Q: What does HSE06 give for a S-for-O substitution (4-fold site) in Mg2PdO4 [Cmmm, #65] (12.5% S)?
A: The lattice constant a is 5.914 Å, the lattice constant b is 8.942 Å, the lattice constant c is 3.020 Å, the mean distance from the doped site to its 4 nearest neighbours is 2.385 Å and the change in volume per atom is 5.694 %.

Q: What does r2SCAN give for a Sr-for-Rb substitution (site 3 of 3) in Rb3KZn2Sn2 [Pm, #6] (1 in 12)?
A: The lattice constant a is 6.956 Å, the lattice constant b is 6.332 Å, the lattice constant c is 7.056 Å, the mean distance from the doped site to its 15 nearest neighbours is 4.048 Å and the change in volume per atom is -2.915 %.

Q: What does r2SCAN give for Co3Ag2Cu3 [Cm, #8]?
A: The lattice constant a is 8.998 Å, the lattice constant b is 2.647 Å and the lattice constant c is 8.938 Å.

Q: What does r2SCAN give for a W-for-Mo substitution in Ta2MoPd [P4/mmm, #123] (1 in 8)?
A: The lattice constant a is 3.256 Å, the lattice constant c is 6.263 Å, the mean distance from the doped site to its 8 nearest neighbours is 2.751 Å and the change in volume per atom is 0.087 %.

Q: What does PBEsol give for a Pd-for-Rh substitution in La5Rh2Au [Fmmm, #69] (1 in 8)?
A: The lattice constant a is 10.99 Å, the lattice constant b is 11.24 Å, the lattice constant c is 13.70 Å, the mean distance from the doped site to its 9 nearest neighbours is 3.063 Å and the change in volume per atom is 0.203 %.

Q: What does r2SCAN give for Cd substituting for Ga in Y2Ir3GaSi4 [P-4m2] (1 in 4)?
A: The lattice constant a is 4.108 Å, the lattice constant c is 10.06 Å, the mean distance from the doped site to its 4 nearest neighbours is 2.599 Å and the change in volume per atom is 0.837 %.

Q: What does PBEsol give for YMnGe [P4/nmm, #129]?
A: The lattice constant a is 3.924 Å, the lattice constant c is 7.130 Å, the density is 6.550 g/cm³, the mean distance to the nearest neighbour is 2.621 Å and the shortest distance between two atoms is 2.482 Å.

Q: What does PBEsol give for La substituting for Sr in Sr2CaAg2 [P4/mbm] (1 in 12)?
A: The lattice constant a is 8.289 Å, the lattice constant c is 4.518 Å, the mean distance from the doped site to its 6 nearest neighbours is 3.249 Å and the change in volume per atom is -0.647 %.